Computed values

Within Meep, on r²SCAN+rVV10 with the gap of HSE06, YAlSe₂S (Pnma, orthorhombic) is found to have an efficiency η of a metalens zone (λ = 532 nm) of 79 %.

Within Meep, on r²SCAN with the gap of HSE06, Al2SnS4 (I4) (gap: HSE06, wavelength: 532, pitch: 239, height: 266) is found to have an efficiency η of a metalens zone (λ = 532 nm) of 70 %.

TiSi₃C₄ (P3m1, trigonal) was studied in Meep, on r²SCAN with the gap of HSE06, where its efficiency η of a metalens zone (λ = 532 nm) equals 23 %.

Within Meep, on r²SCAN with the gap of HSE06, HfGe₂N₄ (P4₁22, tetragonal) is found to have an efficiency η of a metalens zone (λ = 532 nm) of 59 %.

In₂Ta₄O₁₁ (R3̄c, rhombohedral) was studied in Meep, on r²SCAN with the gap of HSE06, where its efficiency η of a metalens zone (λ = 532 nm) equals 58 %.

Within Meep, on r²SCAN with the gap of HSE06, Al₃BS₂ (P6₃/mmc, hexagonal) is found to have an efficiency η of a metalens zone (λ = 532 nm) of 65 %.

GeS₂ (germanium disulfide) (I4̄2d, tetragonal) was studied in Meep, on r²SCAN with the gap of HSE06, where its efficiency η of a metalens zone (λ = 532 nm) equals 56 %.

Within Meep, on r²SCAN with the gap of HSE06, TiNbO₃N (P2₁, monoclinic) is found to have an efficiency η of a metalens zone (λ = 532 nm) of 79 %.

La₂HfTiO₄N₂ (P2₁, monoclinic) was studied in Meep, on r²SCAN with the gap of HSE06, where its efficiency η of a metalens zone (λ = 532 nm) equals 63 %.

Within Meep, on r²SCAN with the gap of HSE06, Ba₄HfTi₃O₁₂ (I4mm, tetragonal) is found to have an efficiency η of a metalens zone (λ = 532 nm) of 42 %.

La₂TiTaO₃N₃ (Pc, monoclinic) was studied in Meep, on r²SCAN with the gap of HSE06, where its efficiency η of a metalens zone (λ = 532 nm) equals 80 %.